Formula; Symmetry; Case; Method; Remark; Result
ordered Zr0.5Hf0.5S1.5Te0.5; Cm, #8; -; HSE06+D3(BJ); -; electronic DOS in a window of about ±0.4 eV centered on the Fermi energy 0.119 states/eV per atom
ordered In0.5Ga0.5As0.875Sb0.125; Pm, #6; -; r²SCAN; -; "lattice parameter a 7.279 Å; cell parameter along the b axis 4.192 Å; unit cell dimension c 13.83 Å"
(110) Mg2Sc2Pd surface; I4/mmm, #139; 6.9 Å slab; PBEsol; -; work function φ 3.44 eV
Ti3GaN; P4/mbm, #127; -; r²SCAN; -; electronic DOS in a window of about ±0.2 eV centered on the Fermi energy 0.701 states/eV per atom
(101) Co2ZnAl3 surface; P4/mmm, #123; 10.9 Å slab; r2SCAN+rVV10; -; "electronic DOS in a window of about ±0.2 eV centered on the Fermi energy 0.297 states/eV per atom; spin polarisation of the electronic states near the Fermi level 27.56 %; max. atomic spin moment ms 1.508 μB"
In2Al2N3P; P3m1; (11-20) surface, 5.1 Å film; HSE06; -; EA 3.99 eV
(10-10) Zr6Ga2Al surface; P-62m, #189; 13.0 Å slab; PET-OMAD-S (machine-learned potential); -; surface formation energy 1.73 J m⁻²
ordered Ge0.5SiSn0.5C; P1, #1; neutral Sn-on-Ge antisite, periodic cell with 24 atoms; HSE06; -; theoretical occupied-unoccupied gap 0.082 eV
LaCu2GeSi; I4mm, #107; neutral Si monovacancy, 25 atoms per supercell, pure elements as reference; vdW-DF3-opt2; doubtful: it includes the strain energy of another functional's geometry; defect formation energy 2.42 eV
(010) Au4Cu2Zn3 surface; C2/m, #12; 3.8 Å slab; LDA; doubtful; electronic DOS in a window of about ±0.2 eV centered on the Fermi energy 0.335 states/eV per atom
BaBOF3; P2_1/c, #14; -; HISS; -; "theoretical widest gap in the density of states around EF 9.903 eV; theoretical occupied-unoccupied gap 9.903 eV"
Rb2CoSe2; Ibam, #72; Fe dopant on a Co site, 1 out of 6; HSE06; not the ground state; "lattice parameter a 7.238 Å; cell parameter along the b axis 13.74 Å; unit cell dimension c 6.603 Å; average nearest-neighbor distance at the 4-coordinate dopant site 2.535 Å; atomic volume change ΔΩ/Ω0 0.308 %"
SnAgAuInBi; P3m1, #156; -; vdW-DF3-opt2; -; electronic DOS in a window of about ±0.4 eV centered on the Fermi energy 0.410 states/eV per atom
Ru3Pt2Ag; Cm; -; mBEEF; -; electronic DOS in a window of about ±0.2 eV centered on the Fermi energy 1.051 states/eV per atom
PtAg; Pmmn, #59; Pb dopant on an Ag site, 1 out of 16; HSE06; -; electronic DOS in a window of about ±0.4 eV centered on the Fermi energy 0.344 states/eV per atom
(110) Sr2Ni3 surface; Cmce, #64; 6.7 Å slab; rev-vdW-DF2; -; work function φ 3.02 eV
Ca2ScSbO6; Fm-3m, #225; -; PBEsol; -; electron effective mass 0.39 m₀
zircon-type YVO4; -; Pb dopant on a vanadium site, 1 out of 6; PBEsol; -; theoretical occupied-unoccupied gap 0.000 eV
CaMg5La2; C2/m, #12; neutral La monovacancy, periodic cell with 32 atoms; r²SCAN; -; "average outward displacement of the defect's nearest neighbors -0.086 Å; maximum atomic displacement in the host lattice 0.262 Å"
La2IrAg; R-3m; (10-10) surface, 12.1 Å film; HSE06; doubtful: it includes the strain energy of another functional's geometry; surface formation energy 0.81 J m⁻²
Ta3WMo2; Cmmm; (100) surface, 9.2 Å film; PBEsol; -; work function φ 4.78 eV
(0001) Mg3Ag2Ga4Al2 surface; P-3m1, #164; 12.2 Å slab; r²SCAN; -; work function φ 4.15 eV
(11-20) Co5Pd3 surface; P3m1, #156; 5.2 Å slab; r²SCAN; -; "electronic DOS in a window of about ±0.2 eV centered on the Fermi energy 0.773 states/eV per atom; spin polarisation of the electronic states near the Fermi level -52.97 %; max. atomic spin moment ms 2.191 μB"
Ca3MgPd8; R3m, #160; Hf dopant on a Ca site (next to 3 Ca, 1 Mg and 12 Pd), 1 out of 12; HSE06; doubtful: it includes the strain energy of another functional's geometry; energy of substitution 0.84 eV